Relaxed structures from a DFT study of a Ge dangling bond (backed by two Si and one Ge) near the interface of SiO2 on relaxed Si0.5Ge0.5(001)

They can include metastable forms and reference structures, such as a clean host or a free molecule. Learned potentials proposed many of the starting structures, and made any amorphous part.

A reaction's end (Ge47H6O72Si89), relaxed in r2SCAN:
214
Lattice="11.1006 0 0 0 11.1006 0 0.0499 0.6202 30.3851" pbc="T T T"
O 10.497 5.509 0.144
O 10.959 0.368 0.331
O 5.379 9.195 0.41
O 3.543 10.975 0.442
Ge 6.655 1.165 0.522
Ge 1.709 7.335 0.496
Si 4.713 4.791 0.708
Si 6.628 6.313 0.74
Si 0.967 1.481 0.798
Si 9.938 10.283 0.828
Si 9.537 4.446 0.91
Si 5.864 8.315 1.711
Si 2.722 0.339 1.819
Ge 5.646 2.94 1.918
Si 2.871 5.749 1.886
Ge 0.125 8.578 1.936
Si 8.242 0.174 2.058
Ge 10.985 3.037 2.117
Si 8.213 5.662 2.318
Ge 4.25 7.194 3.234
Ge 4.139 1.602 3.289
Si 1.468 4.391 3.308
Si 6.989 9.752 3.304
Si 1.551 9.912 3.303
Ge 9.747 7.187 3.352
Ge 9.609 1.578 3.47
Si 6.954 4.18 3.548
Ge 5.545 11.194 4.643
Ge 0.054 0.134 4.7
Si 2.803 3.005 4.707
Ge 0.049 5.73 4.718
Ge 5.53 5.69 4.737
Si 2.876 8.546 4.699
Si 8.386 8.536 4.766
Si 8.341 2.934 4.928
Ge 1.45 1.577 6.094
Si 4.13 4.348 6.14
Ge 1.478 7.14 6.092
Ge 7.01 7.09 6.106
Si 4.178 9.894 6.117
Si 9.744 9.896 6.133
Ge 6.945 1.472 6.154
Si 9.752 4.364 6.156
Si 2.809 0.155 7.491
Ge 0.058 2.986 7.512
Ge 5.563 2.965 7.506
Si 2.783 5.71 7.511
Si 8.363 5.702 7.519
Ge 0.057 8.536 7.513
Ge 5.602 8.537 7.488
Si 8.364 11.223 7.524
Ge 4.153 1.561 8.906
Ge 9.726 1.565 8.883
Si 1.446 4.346 8.907
Si 7.003 4.326 8.891
Ge 4.17 7.122 8.87
Ge 9.718 7.119 8.9
Si 1.464 9.902 8.903
Si 7.003 9.881 8.902
Si 2.812 2.993 10.282
Si 8.377 2.973 10.273
Ge 5.576 5.702 10.259
Ge 11.116 5.679 10.286
Si 2.824 8.524 10.278
Si 8.342 8.529 10.278
Ge 0.05 11.269 10.288
Ge 5.604 11.26 10.288
Si 9.706 9.899 11.627
Ge 1.465 1.606 11.695
Ge 7.029 1.59 11.69
Si 9.712 4.319 11.688
Si 4.168 4.353 11.66
Ge 1.455 7.081 11.653
Ge 6.978 7.115 11.669
Si 4.193 9.888 11.656
Ge 5.621 3.062 13.049
Si 8.329 5.684 13.034
Ge 11.091 8.501 12.962
Si 2.862 11.272 13.021
Ge 0.05 3.018 13.116
Si 2.788 5.654 13.075
Ge 5.56 8.52 13.082
Si 8.4 11.257 13.057
Si 1.414 9.879 14.252
Ge 4.267 1.601 14.407
Ge 9.719 7.053 14.385
Si 7.053 9.862 14.408
Ge 9.74 1.585 14.485
Si 6.959 4.448 14.514
Ge 4.091 7.095 14.459
Si 1.463 4.341 14.572
Si 2.645 8.527 15.722
Si 8.353 3.046 15.815
Si 8.4 8.484 15.778
Ge 0.126 11.207 15.762
Ge 5.736 11.271 15.78
Si 2.839 2.876 15.897
Ge 0.063 5.816 15.93
Ge 5.524 5.841 15.955
Ge 3.803 10.25 16.834
Si 2.07 0.828 16.959
Si 10.2 9.434 16.977
Si 7.121 1.585 17.148
Si 0.854 7.792 17.107
Si 4.217 4.282 17.25
Ge 9.814 4.279 17.294
Si 6.946 7.33 17.258
H 10.92 3.334 17.735
H 10.519 1.51 18.034
O 8.273 0.904 18.121
O 7.604 6.236 18.26
O 6.339 8.473 18.285
H 3.995 9.879 18.294
Si 5.511 2.678 18.41
O 3.242 5.077 18.358
O 9.782 9.87 18.518
O 1.929 0.674 18.627
H 10.977 1.298 18.572
O 1.081 7.662 18.755
O 4.37 1.592 18.872
Si 8.795 5.516 19.076
Si 8.853 10.988 19.235
O 0.853 5.196 19.543
Si 2.916 1.549 19.568
O 2.182 2.978 19.575
Si 2.328 4.562 19.6
O 9.834 6.662 19.593
O 6.247 3.149 19.776
Si 0.333 6.704 19.828
Si 6.497 9.064 19.787
O 7.549 10.278 19.881
O 5.049 9.587 20.323
O 9.735 0.643 20.383
O 8.125 4.835 20.398
O 6.999 7.922 20.842
Si 6.688 4.241 20.865
O 5.531 5.373 20.908
O 2.958 4.944 21.03
O 3.155 1.044 21.069
O 3.821 7.391 21.092
O 0.659 7.135 21.346
Si 4.148 5.876 21.561
Si 4.259 8.878 21.557
Si 10.376 11.371 21.827
O 2.971 9.723 22.017
O 9.956 9.833 22.043
O 0.885 11.436 22.02
Si 2.48 11.259 22.231
O 6.822 3.482 22.276
Si 6.789 7.932 22.453
O 5.366 8.679 22.75
O 9.715 1.217 22.943
Si 0.497 6.856 22.926
O 6.812 6.428 23.027
O 4.154 5.773 23.175
O 7.96 8.686 23.222
O 10.98 5.399 23.256
Si 9.504 9.056 23.371
O 10.542 7.865 23.59
O 3.019 0.626 23.683
O 1.915 7.032 23.667
Si 6.473 3.052 23.791
O 5.074 2.261 23.892
Si 9.187 1.939 24.279
O 7.578 1.993 24.298
O 9.743 3.428 24.264
Si 3.178 6.309 24.354
Si 10.067 4.961 24.521
Si 7.112 5.902 24.534
Si 3.986 1.405 24.727
O 6.48 4.414 24.686
O 8.712 5.825 24.684
O 9.537 9.96 24.672
O 2.742 5.046 25.243
O 3.927 7.391 25.285
O 3.074 2.462 25.529
O 9.689 1.216 25.637
O 6.503 6.973 25.595
O 4.679 11.521 25.827
O 10.886 5.126 25.898
Si 10.089 10.778 25.908
O 0.6 10.633 26.028
Si 3.149 3.883 26.273
Si 5.162 7.567 26.316
O 5.222 9.125 26.762
O 4.593 4.149 26.945
Si 4.475 10.529 27.107
O 9.427 10.176 27.256
O 2.879 10.308 27.294
Si 1.4 10.909 27.414
O 2.133 3.861 27.502
Si 10.614 5.06 27.482
O 4.936 6.674 27.648
O 1.321 1.386 27.695
O 9.111 5.575 27.817
O 10.788 3.538 28.053
Si 5.151 5.129 28.1
O 6.706 4.715 28.247
O 0.586 6.061 28.183
Si 1.153 2.867 28.284
O 5 11.14 28.532
Si 10.137 9.671 28.616
O 0.597 10.15 28.6
O 10.194 8.08 28.808
Si 7.977 5.406 28.954
Si 0.189 7.036 29.419
O 4.414 4.963 29.533
O 7.445 6.803 29.632
H 7.433 2.302 29.675
O 1.566 2.848 29.839
O 9.314 10.318 29.84
O 8.588 4.45 30.132
Si 5.055 11.268 30.172
H 2.785 8.957 30.358

A reaction's end (Ge47H6O72Si89), relaxed in r2SCAN:
214
Lattice="11.1006 0 0 0 11.1006 0 0.0499 0.6202 30.3851" pbc="T T T"
O 10.464 5.52 0.127
O 10.962 0.374 0.324
O 5.374 9.192 0.411
O 3.536 10.969 0.446
Ge 6.647 1.165 0.528
Ge 1.692 7.327 0.487
Si 4.701 4.788 0.706
Si 6.621 6.306 0.74
Si 0.969 1.484 0.806
Si 9.935 10.287 0.809
Si 9.528 4.447 0.908
Si 5.857 8.308 1.712
Si 2.716 0.331 1.825
Ge 5.634 2.937 1.92
Si 2.858 5.745 1.883
Ge 0.112 8.575 1.926
Si 8.239 0.169 2.052
Ge 10.977 3.039 2.117
Si 8.203 5.656 2.321
Ge 4.24 7.189 3.232
Ge 4.133 1.595 3.293
Si 1.462 4.388 3.311
Si 6.985 9.746 3.302
Si 1.539 9.904 3.301
Ge 9.739 7.183 3.35
Ge 9.601 1.574 3.467
Si 6.944 4.174 3.55
Ge 5.539 11.185 4.646
Ge 0.044 0.129 4.7
Si 2.793 2.998 4.71
Ge 0.04 5.724 4.72
Ge 5.518 5.684 4.738
Si 2.864 8.539 4.699
Si 8.377 8.529 4.767
Si 8.331 2.926 4.929
Ge 1.439 1.569 6.096
Si 4.121 4.34 6.143
Ge 1.469 7.133 6.095
Ge 7 7.083 6.108
Si 4.168 9.886 6.119
Si 9.735 9.889 6.134
Ge 6.937 1.464 6.158
Si 9.742 4.354 6.158
Ge 0.047 2.975 7.518
Ge 5.552 2.955 7.509
Si 2.773 5.701 7.515
Si 8.352 5.692 7.521
Ge 0.046 8.528 7.515
Ge 5.59 8.527 7.492
Si 2.797 11.246 7.494
Si 8.354 11.213 7.528
Ge 9.717 1.549 8.892
Ge 4.141 1.551 8.909
Si 1.436 4.337 8.912
Si 6.993 4.315 8.894
Ge 4.16 7.11 8.877
Ge 9.707 7.109 8.902
Si 1.452 9.891 8.908
Si 6.991 9.872 8.906
Si 2.8 2.982 10.287
Si 8.366 2.959 10.275
Ge 5.566 5.687 10.267
Ge 11.107 5.672 10.291
Si 2.811 8.513 10.284
Si 8.331 8.517 10.281
Ge 0.038 11.249 10.303
Ge 5.588 11.249 10.291
Si 9.691 9.874 11.644
Ge 1.456 1.592 11.701
Ge 7.013 1.579 11.691
Si 4.157 4.338 11.669
Si 9.705 4.304 11.685
Ge 1.443 7.074 11.665
Ge 6.969 7.104 11.672
Si 4.178 9.877 11.662
Si 8.323 5.669 13.03
Ge 11.077 8.479 12.993
Si 2.852 11.261 13.033
Ge 0.037 3.003 13.119
Ge 5.608 3.045 13.06
Si 2.778 5.643 13.082
Ge 5.545 8.505 13.084
Si 8.374 11.239 13.06
Si 1.396 9.882 14.271
Ge 4.262 1.58 14.427
Ge 9.714 7.001 14.415
Si 7.029 9.845 14.417
Ge 9.709 1.575 14.476
Si 6.95 4.445 14.508
Ge 4.08 7.085 14.469
Si 1.458 4.32 14.573
Si 2.63 8.518 15.727
Si 8.327 3.033 15.808
Si 8.387 8.462 15.769
Ge 0.084 11.214 15.775
Ge 5.716 11.241 15.817
Si 2.83 2.865 15.901
Ge 0.057 5.743 15.974
Ge 5.528 5.833 15.956
Ge 3.75 10.252 16.866
Si 2.01 0.844 16.977
Si 10.19 9.407 16.954
Si 0.837 7.765 17.095
Si 7.138 1.561 17.159
Si 4.239 4.258 17.242
Ge 9.82 4.157 17.335
Si 6.956 7.315 17.268
H 10.811 3.086 17.813
O 8.372 0.917 18.067
O 7.642 6.204 18.231
O 6.367 8.454 18.31
H 3.935 9.867 18.327
Si 5.499 2.626 18.42
O 3.314 5.098 18.358
O 9.789 9.829 18.503
O 1.828 0.738 18.64
O 1.051 7.687 18.748
O 4.338 1.536 18.832
Si 8.801 5.46 19.072
Si 8.902 10.99 19.197
O 0.896 5.21 19.471
Si 2.891 1.553 19.556
O 2.245 3.016 19.571
Si 2.375 4.597 19.585
O 9.839 6.601 19.604
O 6.161 3.115 19.819
Si 0.339 6.691 19.81
Si 6.534 9.091 19.792
O 7.571 10.325 19.843
O 9.829 0.657 20.299
O 5.088 9.618 20.332
O 8.098 4.783 20.375
H 10.881 3.144 20.878
Si 6.66 4.221 20.869
O 5.54 5.387 20.916
O 7.048 7.971 20.865
O 2.958 4.997 21.029
O 3.129 1.052 21.059
O 3.858 7.422 21.089
O 0.685 7.106 21.327
H 10.807 3.397 21.572
Si 4.162 5.907 21.565
Si 4.288 8.907 21.559
Si 10.383 11.383 21.783
O 2.992 9.74 22.017
O 9.923 9.849 21.983
O 0.881 11.422 22.057
Si 2.481 11.268 22.236
O 6.812 3.484 22.288
Si 6.812 7.965 22.472
O 5.386 8.707 22.76
O 9.667 1.212 22.883
Si 0.517 6.863 22.912
O 6.832 6.456 23.034
O 4.164 5.797 23.178
O 11.01 5.411 23.274
O 7.969 8.722 23.262
Si 9.522 9.083 23.337
O 10.546 7.879 23.533
O 3.029 0.643 23.681
O 1.927 7.061 23.664
Si 6.475 3.064 23.806
O 5.071 2.285 23.918
Si 9.185 1.944 24.233
O 9.73 3.439 24.179
O 7.577 1.998 24.307
Si 3.184 6.329 24.357
Si 10.073 4.955 24.513
Si 7.13 5.92 24.538
O 9.626 9.991 24.631
Si 3.98 1.421 24.739
O 6.497 4.432 24.691
O 8.731 5.837 24.687
O 2.735 5.064 25.239
O 3.937 7.402 25.294
O 3.057 2.475 25.532
O 9.729 1.244 25.588
O 6.518 6.985 25.603
O 4.67 11.534 25.839
O 10.874 5.06 25.904
Si 10.136 10.811 25.88
O 0.643 10.675 26.028
Si 3.137 3.9 26.272
Si 5.176 7.577 26.322
O 5.242 9.136 26.765
O 4.584 4.165 26.937
Si 4.486 10.534 27.116
O 9.456 10.205 27.22
O 2.896 10.296 27.316
Si 1.426 10.918 27.429
O 2.128 3.879 27.507
Si 10.604 5.034 27.489
O 1.365 1.392 27.73
O 4.947 6.684 27.653
O 9.101 5.55 27.818
O 10.794 3.523 28.085
Si 5.144 5.135 28.099
O 0.566 6.059 28.172
Si 1.171 2.875 28.307
O 6.695 4.704 28.253
O 5.012 11.148 28.539
Si 10.141 9.686 28.589
O 0.604 10.153 28.596
O 10.186 8.092 28.778
Si 7.967 5.392 28.958
Si 0.168 7.04 29.402
O 4.401 4.968 29.529
O 7.44 6.792 29.633
H 7.42 2.298 29.676
O 9.317 10.334 29.813
O 1.585 2.865 29.861
O 8.576 4.439 30.138
Si 5.052 11.268 30.179
H 2.772 8.947 30.352

A reaction's end (Ge47H6O72Si89), relaxed in r2SCAN:
214
Lattice="11.1006 0 0 0 11.1006 0 0.0499 0.6202 30.3851" pbc="T T T"
O 10.455 5.527 0.124
O 10.959 0.373 0.325
O 5.372 9.191 0.411
O 3.535 10.968 0.446
Ge 6.645 1.165 0.527
Ge 1.688 7.327 0.485
Si 4.699 4.788 0.706
Si 6.619 6.306 0.739
Si 0.967 1.482 0.805
Si 9.933 10.286 0.81
Si 9.526 4.449 0.907
Si 5.856 8.308 1.711
Si 2.715 0.33 1.825
Ge 5.632 2.937 1.919
Si 2.856 5.746 1.882
Ge 0.11 8.575 1.926
Si 8.237 0.169 2.051
Ge 10.977 3.041 2.114
Si 8.201 5.656 2.321
Ge 4.238 7.189 3.232
Ge 4.131 1.596 3.293
Si 1.46 4.388 3.31
Si 6.983 9.747 3.302
Si 1.537 9.903 3.301
Ge 9.737 7.183 3.351
Ge 9.601 1.576 3.465
Si 6.941 4.174 3.549
Ge 5.537 11.186 4.646
Ge 0.043 0.13 4.699
Si 2.792 2.998 4.71
Ge 0.039 5.724 4.72
Ge 5.516 5.684 4.738
Si 2.863 8.539 4.699
Si 8.375 8.53 4.767
Si 8.329 2.926 4.928
Ge 1.438 1.57 6.096
Si 4.12 4.34 6.143
Ge 1.468 7.133 6.095
Ge 6.998 7.083 6.108
Si 4.166 9.886 6.118
Si 9.733 9.89 6.134
Ge 6.936 1.464 6.157
Si 9.74 4.354 6.158
Ge 0.046 2.976 7.518
Ge 5.551 2.956 7.508
Si 2.772 5.701 7.515
Si 8.351 5.693 7.521
Ge 0.045 8.528 7.514
Ge 5.589 8.527 7.492
Si 2.796 11.246 7.493
Si 8.353 11.213 7.528
Ge 9.716 1.549 8.892
Ge 4.14 1.552 8.908
Si 1.435 4.338 8.912
Si 6.992 4.315 8.894
Ge 4.159 7.111 8.877
Ge 9.707 7.109 8.902
Si 1.451 9.892 8.908
Si 6.99 9.872 8.906
Si 2.799 2.983 10.287
Si 8.365 2.96 10.275
Ge 5.565 5.688 10.267
Ge 11.106 5.673 10.291
Si 2.81 8.514 10.284
Si 8.33 8.518 10.281
Ge 0.037 11.249 10.303
Ge 5.587 11.25 10.292
Si 9.691 9.874 11.644
Ge 1.455 1.593 11.701
Ge 7.013 1.579 11.692
Si 4.156 4.339 11.669
Si 9.704 4.305 11.686
Ge 1.442 7.074 11.665
Ge 6.968 7.105 11.672
Si 4.178 9.877 11.663
Si 8.322 5.67 13.03
Ge 11.077 8.48 12.993
Si 2.851 11.262 13.033
Ge 0.037 3.003 13.119
Ge 5.608 3.046 13.06
Si 2.778 5.644 13.082
Ge 5.545 8.506 13.084
Si 8.374 11.24 13.06
Si 1.396 9.883 14.272
Ge 4.262 1.581 14.427
Ge 9.713 7.002 14.415
Si 7.029 9.846 14.417
Ge 9.709 1.575 14.477
Si 6.949 4.446 14.509
Ge 4.08 7.086 14.469
Si 1.458 4.321 14.573
Si 2.629 8.519 15.727
Si 8.326 3.034 15.808
Si 8.386 8.462 15.769
Ge 0.084 11.215 15.776
Ge 5.715 11.242 15.817
Si 2.831 2.866 15.902
Ge 0.057 5.744 15.974
Ge 5.527 5.834 15.956
Ge 3.749 10.252 16.867
Si 2.01 0.845 16.978
Si 10.189 9.408 16.953
Si 0.837 7.766 17.095
Si 7.138 1.561 17.159
Si 4.24 4.26 17.244
Ge 9.82 4.159 17.335
Si 6.956 7.316 17.268
H 10.81 3.088 17.817
O 8.371 0.916 18.067
O 7.64 6.204 18.231
O 6.368 8.455 18.31
H 3.935 9.867 18.327
Si 5.5 2.627 18.421
O 3.313 5.101 18.359
O 9.788 9.828 18.502
O 1.828 0.741 18.641
O 1.051 7.69 18.748
O 4.337 1.538 18.834
Si 8.801 5.462 19.072
Si 8.902 10.989 19.197
O 0.896 5.215 19.475
Si 2.89 1.556 19.557
O 2.243 3.02 19.571
Si 2.375 4.601 19.586
O 9.838 6.604 19.602
O 6.167 3.113 19.819
Si 0.338 6.697 19.811
Si 6.535 9.091 19.793
O 7.572 10.325 19.845
O 9.832 0.656 20.298
O 5.089 9.618 20.333
O 8.1 4.786 20.377
H 10.911 3.138 20.891
Si 6.663 4.22 20.869
O 5.541 5.384 20.915
O 7.049 7.969 20.864
O 2.958 5 21.031
O 3.127 1.055 21.06
O 3.863 7.421 21.096
O 0.68 7.117 21.328
H 10.816 3.391 21.582
Si 4.165 5.904 21.568
Si 4.292 8.909 21.563
Si 10.384 11.383 21.782
O 2.996 9.741 22.02
O 9.919 9.851 21.985
O 0.882 11.419 22.058
Si 2.482 11.269 22.237
O 6.816 3.484 22.289
Si 6.815 7.961 22.472
O 5.392 8.712 22.762
O 9.668 1.215 22.88
Si 0.521 6.874 22.914
O 6.825 6.452 23.034
O 4.168 5.789 23.181
O 11.009 5.424 23.275
O 7.978 8.706 23.263
Si 9.525 9.087 23.341
O 10.566 7.899 23.548
O 3.03 0.645 23.682
O 1.937 7.063 23.657
Si 6.478 3.064 23.808
O 5.074 2.285 23.92
Si 9.189 1.95 24.229
O 9.726 3.447 24.165
O 7.581 1.998 24.308
Si 3.187 6.327 24.356
Si 10.072 4.961 24.51
Si 7.13 5.921 24.538
O 9.61 10.005 24.631
Si 3.981 1.423 24.739
O 6.503 4.431 24.695
O 8.732 5.846 24.685
O 2.73 5.066 25.24
O 3.941 7.401 25.293
O 3.058 2.478 25.531
O 9.742 1.257 25.584
O 6.519 6.985 25.604
O 4.67 11.537 25.84
O 10.871 5.054 25.903
Si 10.135 10.82 25.878
O 0.642 10.67 26.024
Si 3.135 3.902 26.271
Si 5.177 7.578 26.323
O 5.242 9.137 26.764
O 4.582 4.17 26.935
Si 4.485 10.535 27.115
O 9.454 10.218 27.22
O 2.895 10.295 27.313
Si 1.424 10.917 27.424
O 2.126 3.879 27.507
Si 10.601 5.031 27.488
O 1.363 1.391 27.723
O 4.949 6.686 27.655
O 9.097 5.547 27.816
O 10.792 3.521 28.086
Si 5.142 5.136 28.1
O 0.562 6.057 28.171
Si 1.17 2.872 28.304
O 6.692 4.702 28.254
O 5.009 11.148 28.539
Si 10.14 9.69 28.587
O 0.604 10.155 28.594
O 10.186 8.095 28.767
Si 7.965 5.39 28.958
Si 0.164 7.042 29.398
O 4.398 4.969 29.529
O 7.439 6.791 29.632
H 7.417 2.298 29.675
O 9.316 10.331 29.814
O 1.585 2.859 29.858
O 8.575 4.438 30.139
Si 5.05 11.267 30.18
H 2.769 8.947 30.35

A reaction's end (Ge47H6O72Si89), relaxed in r2SCAN:
214
Lattice="11.1006 0 0 0 11.1006 0 0.0499 0.6202 30.3851" pbc="T T T"
O 10.494 5.51 0.14
O 10.958 0.367 0.328
O 5.379 9.194 0.407
O 3.542 10.973 0.441
Ge 6.654 1.165 0.52
Ge 1.707 7.334 0.493
Si 4.712 4.79 0.705
Si 6.628 6.312 0.737
Si 0.967 1.48 0.795
Si 9.938 10.282 0.826
Si 9.537 4.446 0.907
Si 5.863 8.313 1.708
Si 2.721 0.337 1.817
Ge 5.645 2.939 1.916
Si 2.87 5.748 1.883
Ge 0.124 8.576 1.933
Si 8.241 0.173 2.055
Ge 10.984 3.037 2.113
Si 8.212 5.66 2.316
Ge 4.25 7.193 3.231
Ge 4.139 1.601 3.287
Si 1.468 4.39 3.305
Ge 9.746 7.186 3.349
Si 6.988 9.751 3.302
Si 1.55 9.911 3.3
Ge 9.609 1.578 3.467
Si 6.953 4.179 3.545
Ge 5.544 11.192 4.641
Ge 0.054 0.133 4.698
Si 2.802 3.004 4.705
Ge 0.049 5.729 4.715
Ge 5.529 5.689 4.735
Si 2.875 8.545 4.697
Si 8.385 8.535 4.764
Si 8.34 2.933 4.926
Ge 1.449 1.576 6.091
Si 4.13 4.347 6.138
Ge 1.477 7.139 6.09
Ge 7.01 7.089 6.104
Si 4.177 9.893 6.115
Si 9.743 9.895 6.131
Ge 6.944 1.471 6.151
Si 9.751 4.362 6.153
Si 2.809 0.154 7.488
Ge 0.057 2.985 7.51
Ge 5.562 2.964 7.504
Si 2.782 5.709 7.509
Si 8.363 5.701 7.517
Ge 0.056 8.535 7.51
Ge 5.601 8.536 7.486
Si 8.363 11.222 7.522
Ge 4.153 1.56 8.904
Ge 9.725 1.564 8.881
Si 1.445 4.344 8.905
Si 7.002 4.325 8.889
Ge 4.169 7.121 8.868
Ge 9.717 7.118 8.898
Si 1.463 9.901 8.901
Si 7.002 9.88 8.9
Si 2.811 2.992 10.28
Si 8.377 2.972 10.271
Ge 5.575 5.701 10.257
Ge 11.115 5.678 10.284
Si 2.823 8.523 10.276
Si 8.342 8.528 10.276
Ge 0.049 11.267 10.286
Ge 5.603 11.259 10.286
Si 9.705 9.897 11.625
Ge 1.464 1.605 11.693
Ge 7.028 1.589 11.688
Si 9.711 4.318 11.685
Si 4.168 4.351 11.658
Ge 1.454 7.079 11.651
Ge 6.977 7.114 11.667
Si 4.192 9.887 11.654
Ge 5.62 3.061 13.047
Si 8.328 5.683 13.032
Ge 11.09 8.499 12.96
Si 2.861 11.27 13.019
Ge 0.049 3.017 13.114
Si 2.788 5.653 13.073
Ge 5.559 8.519 13.08
Si 8.399 11.256 13.055
Si 1.414 9.878 14.25
Ge 4.266 1.599 14.405
Ge 9.718 7.051 14.384
Si 7.053 9.861 14.406
Ge 9.739 1.584 14.483
Si 6.958 4.447 14.512
Ge 4.09 7.094 14.457
Si 1.463 4.34 14.57
Si 2.645 8.526 15.72
Si 8.352 3.045 15.814
Si 8.4 8.483 15.776
Ge 0.126 11.207 15.76
Ge 5.735 11.27 15.778
Si 2.839 2.875 15.896
Ge 0.063 5.815 15.928
Ge 5.523 5.841 15.953
Ge 3.803 10.249 16.832
Si 2.07 0.827 16.958
Si 10.2 9.434 16.975
Si 7.12 1.585 17.147
Si 0.853 7.79 17.105
Si 4.216 4.282 17.249
Ge 9.814 4.278 17.292
Si 6.946 7.329 17.256
H 10.919 3.331 17.733
H 10.528 1.496 18.023
O 8.272 0.904 18.12
O 7.604 6.233 18.256
O 6.342 8.472 18.285
H 3.995 9.877 18.292
Si 5.51 2.678 18.408
O 3.24 5.074 18.358
O 9.781 9.869 18.515
O 1.929 0.673 18.626
H 10.97 1.296 18.579
O 1.081 7.661 18.753
O 4.368 1.594 18.869
Si 8.796 5.515 19.074
Si 8.854 10.988 19.233
O 0.852 5.196 19.546
Si 2.914 1.548 19.566
O 2.176 2.976 19.576
Si 2.327 4.56 19.601
O 9.834 6.663 19.59
O 6.247 3.147 19.775
Si 0.333 6.705 19.827
Si 6.5 9.062 19.786
O 7.55 10.277 19.88
O 5.051 9.584 20.322
O 9.737 0.643 20.38
O 8.126 4.833 20.396
O 7.002 7.92 20.841
Si 6.689 4.239 20.863
O 5.532 5.371 20.906
O 2.961 4.941 21.03
O 3.155 1.043 21.067
O 3.823 7.388 21.091
O 0.656 7.14 21.344
Si 4.15 5.874 21.56
Si 4.261 8.876 21.556
Si 10.377 11.371 21.824
O 2.974 9.722 22.017
O 9.952 9.835 22.042
O 0.887 11.432 22.017
Si 2.482 11.257 22.229
O 6.823 3.481 22.274
Si 6.791 7.928 22.452
O 5.369 8.677 22.748
O 9.72 1.22 22.939
Si 0.498 6.86 22.925
O 6.812 6.425 23.025
O 4.156 5.771 23.174
O 7.963 8.68 23.223
O 10.978 5.404 23.254
Si 9.505 9.058 23.371
O 10.549 7.872 23.593
O 3.02 0.626 23.681
O 1.918 7.032 23.662
Si 6.475 3.05 23.789
O 5.075 2.261 23.891
Si 9.19 1.941 24.276
O 7.58 1.99 24.294
O 9.738 3.432 24.257
Si 3.179 6.309 24.352
Si 10.067 4.964 24.519
Si 7.114 5.902 24.533
Si 3.986 1.405 24.725
O 6.485 4.412 24.686
O 8.714 5.83 24.684
O 9.533 9.966 24.67
O 2.74 5.046 25.24
O 3.927 7.391 25.283
O 3.074 2.462 25.526
O 9.694 1.221 25.633
O 6.502 6.971 25.593
O 4.68 11.521 25.825
O 10.886 5.123 25.896
Si 10.089 10.782 25.905
O 0.6 10.631 26.024
Si 3.148 3.883 26.271
Si 5.162 7.567 26.314
O 5.223 9.124 26.76
O 4.593 4.151 26.942
Si 4.475 10.528 27.104
O 9.427 10.181 27.253
O 2.879 10.307 27.29
Si 1.4 10.908 27.41
O 2.133 3.861 27.5
Si 10.614 5.059 27.48
O 4.936 6.675 27.646
O 1.321 1.385 27.69
O 9.111 5.574 27.815
O 10.788 3.537 28.052
Si 5.15 5.129 28.097
O 6.706 4.715 28.244
O 0.585 6.061 28.181
Si 1.154 2.866 28.282
O 4.999 11.14 28.53
Si 10.137 9.673 28.612
O 0.598 10.151 28.597
O 10.194 8.081 28.802
Si 7.977 5.405 28.951
Si 0.188 7.036 29.415
O 4.413 4.962 29.53
O 7.445 6.802 29.629
H 7.432 2.302 29.672
O 1.567 2.846 29.836
O 9.314 10.317 29.838
O 8.587 4.449 30.129
Si 5.055 11.267 30.17
H 2.784 8.956 30.355
